Simulation summary

Q: What does DFT (PBEsol) give for neutral Si on the Pd site (Si_Pd) in MnP-type palladium monosilicide [#62] (cell size N_atoms = 32)?
A: The average displacement of first-nearest-neighbor atoms away from the defect site is 0.014 Å and the max. displacement of host atoms is 0.131 Å.

Task: estimate the DFT (PBEsol) result for a neutral Sc vacancy (site 2 of 2) in YSc4N5 [C2/m] (30-atom cell).
Answer: average displacement of first-nearest-neighbor atoms away from the defect site 0.166 Å and max. displacement of host atoms 0.226 Å

Q: What does DFT (PBE) give for the neutral P vacancy (V_P) in rhombohedral GaAlPSb [#160] (cell size N_atoms = 28)?
A: The average displacement of first-nearest-neighbor atoms away from the defect site is -0.542 Å and the max. displacement of host atoms is 2.312 Å.

Q: What does PBE+D3(BJ) give for a neutral Sb vacancy (site 1 of 3) in BiSb3Te6 [Cm] (30-atom cell)?
A: The average displacement of first-nearest-neighbor atoms away from the defect site is -0.064 Å and the max. displacement of host atoms is 0.149 Å.

Task: estimate the DFT (PBEsol) result for the neutral Zr vacancy (V_Zr) in C14 Laves phase ZrRu2 (cell size N_atoms = 36).
Answer: average displacement of first-nearest-neighbor atoms away from the defect site -0.038 Å and max. displacement of host atoms 0.273 Å

Task: estimate the DFT (PBE) result for a neutral Al-on-In antisite in In2AlSb3 [I-4m2] (30-atom cell).
Answer: average displacement of first-nearest-neighbor atoms away from the defect site -0.131 Å and max. displacement of host atoms 0.136 Å

Q: What does DFT (PBEsol) give for neutral Cu on the Li site (Cu_Li) in cubic LiAuCuIn [#216] (cell size N_atoms = 32)?
A: The average displacement of first-nearest-neighbor atoms away from the defect site is -0.016 Å and the max. displacement of host atoms is 0.025 Å.

Task: estimate the DFT (PBEsol) result for neutral Ni on the Si site (Ni_Si) (next to 3 Co and 1 Ni) in rhombohedral Ta2CoNiSi2 [#160] (cell size N_atoms = 24).
Answer: average displacement of first-nearest-neighbor atoms away from the defect site 0.092 Å and max. displacement of host atoms 0.096 Å

Task: estimate the r2SCAN meta-GGA result for the neutral Al vacancy (V_Al) (next to 3 C and 2 O) in hexagonal Al2CO (aluminum monoxycarbide) [#187] (cell size N_atoms = 32).
Answer: average displacement of first-nearest-neighbor atoms away from the defect site 0.107 Å and max. displacement of host atoms 0.187 Å

Task: estimate the DFT (PBEsol) result for a neutral Ag vacancy in AgCuAl [Imm2] (27-atom cell).
Answer: average displacement of first-nearest-neighbor atoms away from the defect site -0.077 Å and max. displacement of host atoms 0.301 Å

Q: What does DFT-LDA give for the neutral K vacancy (V_K) in tetragonal KLaTi2O6 [#123] (cell size N_atoms = 40)?
A: The average displacement of first-nearest-neighbor atoms away from the defect site is 0.035 Å and the max. displacement of host atoms is 0.041 Å.

Task: estimate the DFT (PBEsol) result for neutral Al on the In site (Al_In) (site 1 of 3) in monoclinic In3Al2P3As2 [#8] (cell size N_atoms = 30).
Answer: average displacement of first-nearest-neighbor atoms away from the defect site -0.134 Å and max. displacement of host atoms 0.160 Å